Compound & Case & Method & Remark & Result \\
\hline
beryllium-doped SiGe (F-43m) with a dopant concentration of 3.7×10²⁰ atoms/cm³ (1.56% of the silicon replaced) & ordered alloy, periodic array of neutral dopants, at the undoped r2SCAN lattice, no spin-orbit coupling & TASK on r2SCAN geometries & not checked against measurements & number of free holes per dopant 2 \\
c-BN:C (F-43m) with C_N on 6.25% of N sites, 5.3×10²¹ cm⁻³ & periodic array of neutral dopants, at the undoped r2SCAN lattice, no spin-orbit coupling & LAK on r2SCAN geometries & not checked against measurements & number of free holes per dopant 1 \\
InAlP2 (P-4m2) with Mg on 12.5% of the Al sites (1.4×10²¹ cm⁻³) & ordered alloy, periodic array of neutral dopants, at the undoped r2SCAN lattice, no spin-orbit coupling & r2SCAN meta-GGA & not checked against measurements & number of free holes per dopant 1 \\
GaP (F-43m) with C on 1.56% of the P sites (3.9×10²⁰ cm⁻³) & periodic array of neutral dopants, at the undoped r2SCAN lattice, no spin-orbit coupling & LAK on r2SCAN geometries & not checked against measurements & number of free holes per dopant 1 \\
InP (F-43m) with Ca on 3.12% of the In sites (6.1×10²⁰ cm⁻³) & periodic array of neutral dopants, at the undoped r2SCAN+rVV10 lattice, no spin-orbit coupling & HSE06 on r2SCAN geometries & not checked against measurements & number of free holes per dopant 1; theoretical band gap of the undoped host 1.393 eV \\
lithium-doped ZnSe (F-43m) with a dopant concentration of 3.4×10²⁰ atoms/cm³ (1.56% of the zinc replaced) & periodic array of neutral dopants, at the undoped r2SCAN lattice, no spin-orbit coupling & r2SCAN meta-GGA & not checked against measurements & number of free holes per dopant 1 \\
InAlP2 (P-4m2) with C on 3.12% of the P sites (6.8×10²⁰ cm⁻³) & ordered alloy, periodic array of neutral dopants, at the undoped r2SCAN lattice, no spin-orbit coupling & LAK on r2SCAN geometries & not checked against measurements & number of free holes per dopant 1 \\
GaAlAs$_{2}$ (space group P-4m2) in which Zn replaces 3.12% of the Ga atoms (3.4×10²⁰ cm⁻³) & ordered alloy, periodic array of neutral dopants, at the undoped r2SCAN lattice, no spin-orbit coupling & LAK on r2SCAN geometries & not checked against measurements & number of free holes per dopant 1 \\
InP (F-43m) with Ca on 1.56% of the In sites (3.1×10²⁰ cm⁻³) & periodic array of neutral dopants, at the undoped r2SCAN+rVV10 lattice, no spin-orbit coupling & r2SCAN meta-GGA & not checked against measurements & number of free holes per dopant 1 \\
GaAlAs$_{2}$ in the P-4m2 structure with 12.5% Zn occupancy of the Ga sublattice (1.4×10²¹ cm⁻³) & ordered alloy, periodic array of neutral dopants, at the undoped r2SCAN lattice, no spin-orbit coupling & r2SCAN meta-GGA & not checked against measurements & number of free holes per dopant 1 \\
GaSb (F-43m) with Si on 3.12% of the Sb sites (5.5×10²⁰ cm⁻³) & periodic array of neutral dopants, at the undoped r2SCAN+rVV10 lattice, no spin-orbit coupling & LAK on r2SCAN geometries & not checked against measurements & number of free holes per dopant 1 \\
GaAlAs$_{2}$ (space group P-4m2) in which Mg replaces 6.25% of the Ga atoms (6.8×10²⁰ cm⁻³) & ordered alloy, periodic array of neutral dopants, at the undoped r2SCAN lattice, no spin-orbit coupling & LAK on r2SCAN geometries & not checked against measurements & number of free holes per dopant 1 \\
Ge (Fd-3m) doped with 0.781 at.% substitutional Mg (3.4×10²⁰ cm⁻³) & periodic array of neutral dopants, at the undoped r2SCAN lattice, no spin-orbit coupling, conduction band edge taken at L & LAK on r2SCAN geometries & not checked against measurements & number of free holes per dopant 2 \\
AlSb (space group F-43m) doped with C to 1.1×10²¹ cm⁻³ (6.25% substitution of Sb) & periodic array of neutral dopants, at the undoped r2SCAN+rVV10 lattice, no spin-orbit coupling & LAK on r2SCAN geometries & not checked against measurements & number of free holes per dopant 1 \\
ZnTe (space group F-43m) doped with Li to 1.1×10²¹ cm⁻³ (6.25% substitution of Zn) & periodic array of neutral dopants, at the undoped r2SCAN+rVV10 lattice, no spin-orbit coupling & LAK on r2SCAN geometries & not checked against measurements & number of free holes per dopant 1 \\
BP (space group F-43m) doped with Ge to 2.7×10²¹ cm⁻³ (6.25% substitution of P) & periodic array of neutral dopants, at the undoped r2SCAN lattice, no spin-orbit coupling & LAK on r2SCAN geometries & not checked against measurements & number of free holes per dopant 1 \\
InAlP$_{2}$ (P-4m2) with 6.25% of the P sites occupied by C (1.4×10²¹ cm⁻³) & ordered alloy, periodic array of neutral dopants, at the undoped r2SCAN lattice, no spin-orbit coupling & HSE06 on r2SCAN geometries & not checked against measurements & number of free holes per dopant 1; theoretical band gap of the undoped host 2.265 eV \\
ZnTe (F-43m) with Na on 3.12% of the Zn sites (5.6×10²⁰ cm⁻³) & periodic array of neutral dopants, at the undoped r2SCAN+rVV10 lattice, no spin-orbit coupling & TASK on r2SCAN geometries & not checked against measurements & number of free holes per dopant 1 \\